Formula; Space group; Functional; E_f [eV atom⁻¹]; experiment
orthorhombic tin(II) iodide; Pnma, orthorhombic; optB88-vdW; -0.51; SnI2 (C2/m): formation enthalpy -149 kJ/mol (298 K)
monoclinic antimony pentoxide; C2/c, monoclinic; DFT (r2SCAN); -1.42; formation enthalpy -971.9 kJ/mol, or -1.439 eV/atom (298 K)
K3Pb2Sn4H3; P31m; r2SCAN+rVV10; -0.19; -
monoclinic Cr2ZnHgO8; Pm, monoclinic; r2SCAN+rVV10; -1.53; -
tetragonal barium hydride fluoride; P4/nmm, tetragonal; r2SCAN+rVV10; -2.39; -
tetragonal ZnCuPt2; P4/mmm, tetragonal; DFT (PBEsol); -0.36; -
monoclinic LaLiCs2I6; P2_1/c, monoclinic; r2SCAN+rVV10; -1.71; -
trigonal strontium digermanide; P-3m1, trigonal; DFT (r2SCAN); -0.57; -
KNaSb2S4; P21; r2SCAN+rVV10; -0.81; -
Pd3CdTl2; P6/mmm; hybrid DFT (HSE06); -0.36; -
β-strontium uranate; -; DFT (r2SCAN); -3.43; formation enthalpy -1990.8 kJ/mol (β (orthorhombic), 298.15 K, solution calorimetry)
monoclinic BiCaNaSe3; C2/m, monoclinic; r2SCAN+rVV10; -1.34; -